DFT results

[PBEsol] Sc4ZrO4 (space group I4/m, #87): compression modulus = 173 GPa
[r2SCAN] Mg2Zn2OTe3 (space group Cm, #8): crystal density = 4.799 g cm⁻³, mean nearest-neighbour distance = 2.310 angstrom, unit-cell edge length a = 14.02 angstrom, unit cell dimension b = 4.240 angstrom, c-axis lattice parameter = 6.987 angstrom, lattice angle β of the conventional cell = 105.6 degrees